| Formula | Symmetry | Method | Remark | Result |
|---|---|---|---|---|
| hexagonal MnO8Ti3 | P6_3mc | r2SCAN+U | - | dE_g/dP 18.3 meV/GPa; computed slope of Eg versus the natural logarithm of volume -2.67 eV; computed direct-gap volume deformation potential aV -4.06 eV; log-log slope of magnetic moment versus volume 0.67; bulk modulus under hydrostatic loading 145 GPa |
| monoclinic Al4BaTe7 | Pc | r2SCAN+rVV10 | - | dE_g/dP -42.9 meV/GPa; computed slope of Eg versus the natural logarithm of volume 1.17 eV; computed direct-gap volume deformation potential aV 1.17 eV; bulk modulus under hydrostatic loading 27.3 GPa |
| Tm10S19 | P42/n | r2SCAN meta-GGA | 4f levels left out | dE_g/dP -29.3 meV/GPa; computed slope of Eg versus the natural logarithm of volume 2.78 eV; computed direct-gap volume deformation potential aV 2.47 eV; bulk modulus under hydrostatic loading 94.6 GPa |
| C11H16N2O6Zn | P1 | r2SCAN+rVV10 | - | dE_g/dP -109 meV/GPa; computed slope of Eg versus the natural logarithm of volume 2.30 eV; computed direct-gap volume deformation potential aV 2.06 eV; bulk modulus under hydrostatic loading 21.1 GPa |
| rhombohedral Al4MgO8V | R3m | r2SCAN+U | - | dE_g/dP 24.8 meV/GPa; computed slope of Eg versus the natural logarithm of volume -5.00 eV; computed direct-gap volume deformation potential aV -5.41 eV; log-log slope of magnetic moment versus volume 0.04; bulk modulus under hydrostatic loading 202 GPa |
| monoclinic AlF4K | P2_1/m | r2SCAN meta-GGA | - | dE_g/dP 113 meV/GPa; computed slope of Eg versus the natural logarithm of volume -5.15 eV; computed direct-gap volume deformation potential aV -5.16 eV; bulk modulus under hydrostatic loading 45.7 GPa |
| AgGaSiSe4 | I-4 | r2SCAN+rVV10 | - | dE_g/dP 57.3 meV/GPa; computed slope of Eg versus the natural logarithm of volume -2.35 eV; computed direct-gap volume deformation potential aV -2.54 eV; bulk modulus under hydrostatic loading 41.0 GPa |
| tetragonal NbO6ScTa | P4_2nm | r2SCAN meta-GGA | - | dE_g/dP -4.1 meV/GPa; computed slope of Eg versus the natural logarithm of volume 0.91 eV; computed direct-gap volume deformation potential aV 0.50 eV; log-log slope of magnetic moment versus volume 0.34; bulk modulus under hydrostatic loading 223 GPa |
| C7H10B2O5 | P-1 | r2SCAN+rVV10 | - | dE_g/dP -204 meV/GPa; computed slope of Eg versus the natural logarithm of volume 2.62 eV; computed direct-gap volume deformation potential aV 2.55 eV; bulk modulus under hydrostatic loading 12.8 GPa |
| tetragonal spinel LiNbO4Zn | P4_322 | r2SCAN meta-GGA | - | dE_g/dP 8.4 meV/GPa; computed slope of Eg versus the natural logarithm of volume -1.05 eV; computed direct-gap volume deformation potential aV -1.54 eV; bulk modulus under hydrostatic loading 125 GPa |
| rhombohedral MgO6Ti2V | R3 | r2SCAN+U | - | dE_g/dP -5.2 meV/GPa; computed slope of Eg versus the natural logarithm of volume 0.97 eV; log-log slope of magnetic moment versus volume 0.27; bulk modulus under hydrostatic loading 186 GPa |
| double perovskite Ca2IrMgO6 | - | r2SCAN meta-GGA | - | dE_g/dP -9.3 meV/GPa; computed slope of Eg versus the natural logarithm of volume 1.37 eV; computed direct-gap volume deformation potential aV 1.37 eV; log-log slope of magnetic moment versus volume 0.17; bulk modulus under hydrostatic loading 148 GPa |
| triclinic C14H8CuN6O2 | P-1 | r2SCAN+rVV10 | - | dE_g/dP -66.5 meV/GPa; computed slope of Eg versus the natural logarithm of volume 0.98 eV; computed direct-gap volume deformation potential aV 0.99 eV; bulk modulus under hydrostatic loading 14.8 GPa |
| BaSrCoF6 | P-31c | r2SCAN+U | - | dE_g/dP -12.4 meV/GPa; computed slope of Eg versus the natural logarithm of volume 0.61 eV; computed direct-gap volume deformation potential aV 0.61 eV; log-log slope of magnetic moment versus volume 0.00; bulk modulus under hydrostatic loading 49.2 GPa |
| tetragonal Ag2O4Sb | P4_122 | r2SCAN meta-GGA | - | dE_g/dP -1.5 meV/GPa; computed slope of Eg versus the natural logarithm of volume 0.16 eV; computed direct-gap volume deformation potential aV -0.17 eV; log-log slope of magnetic moment versus volume 0.16; bulk modulus under hydrostatic loading 110 GPa |
| tetragonal Be2Dy2GeO7 | P-42_1m | r2SCAN meta-GGA | 4f levels left out | dE_g/dP 29.4 meV/GPa; computed slope of Eg versus the natural logarithm of volume -4.96 eV; computed direct-gap volume deformation potential aV -4.96 eV; bulk modulus under hydrostatic loading 169 GPa |
| tetragonal AgGeInO4 | I-4 | r2SCAN meta-GGA | - | dE_g/dP -49.0 meV/GPa; computed slope of Eg versus the natural logarithm of volume 2.80 eV; computed direct-gap volume deformation potential aV 1.46 eV; bulk modulus under hydrostatic loading 57.2 GPa |
| orthorhombic FOSb | Pbca | r2SCAN+rVV10 | - | dE_g/dP -91.2 meV/GPa; computed slope of Eg versus the natural logarithm of volume 2.50 eV; computed direct-gap volume deformation potential aV 2.50 eV; bulk modulus under hydrostatic loading 27.4 GPa |
| cubic Ba3P2 | Ia-3 | r2SCAN+rVV10 | - | dE_g/dP -4.9 meV/GPa; computed slope of Eg versus the natural logarithm of volume 0.14 eV; computed direct-gap volume deformation potential aV 0.14 eV; bulk modulus under hydrostatic loading 28.4 GPa |
| tetragonal Au2BaO8Sr4 | I4/mmm | r2SCAN meta-GGA | - | dE_g/dP 7.7 meV/GPa; computed slope of Eg versus the natural logarithm of volume -0.76 eV; computed direct-gap volume deformation potential aV -0.76 eV; bulk modulus under hydrostatic loading 98.5 GPa |
| orthorhombic HgO4S | Pmn2_1 | r2SCAN meta-GGA | - | dE_g/dP 41.1 meV/GPa; computed slope of Eg versus the natural logarithm of volume -2.70 eV; computed direct-gap volume deformation potential aV -4.65 eV; bulk modulus under hydrostatic loading 65.8 GPa |
| hexagonal LaP3O9·3H2O | P-6 | r2SCAN meta-GGA | - | dE_g/dP 115 meV/GPa; computed slope of Eg versus the natural logarithm of volume -4.20 eV; computed direct-gap volume deformation potential aV -4.21 eV; bulk modulus under hydrostatic loading 36.5 GPa |
| CuGeTeO6 | C2/c | r2SCAN meta-GGA | - | dE_g/dP -27.5 meV/GPa; computed slope of Eg versus the natural logarithm of volume 3.16 eV; computed direct-gap volume deformation potential aV 3.00 eV; log-log slope of magnetic moment versus volume -0.05; bulk modulus under hydrostatic loading 115 GPa |
| monoclinic ClLaO4S | P2_1/c | r2SCAN meta-GGA | - | dE_g/dP 54.6 meV/GPa; computed slope of Eg versus the natural logarithm of volume -2.80 eV; computed direct-gap volume deformation potential aV -3.18 eV; bulk modulus under hydrostatic loading 51.3 GPa |